First-principles data

compound & system & method & remark & activation energy from the adsorbed state [eV] & apparent barrier referenced to separated reactants [eV] & E$_a$,rev (from adsorbed products) [eV] \\
\hline
hydroxylated (101) surface of α-cristobalite SiO$_2$, 4.9 OH nm⁻², all single silanols & reaction O-SiH(NMe2)2* + H2O2 → O-Si(NMe2)2(OH)* + H2O (oxidant's insertion; following O-H* + SiH(NMe2)3 → O-SiH(NMe2)2* + HNMe2; the grafted Si is bonded to one O of the surface), 1.63 nm² supercell & rev-vdW-DF2//r²SCAN+rVV10 & not checked against measurements & 0.73 & 0.07 & 5.11 \\